DFT results

r²SCAN+D3(BJ) predicts that trigonal TiWSSe$_3$ (P3m1) has a mass density of 6.755 g/cm3, a mean nearest-neighbour (NN) spacing of 2.498 Å, a lattice parameter a of 3.347 Å, a c-axis lattice parameter of 12.68 Å and an average nearest-neighbor distance at the 6-coordinate W site of 2.538 Å.